SrZrN2 [I-42d], at 3 GPa by HSE06 → average electron effective mass 0.56 m_e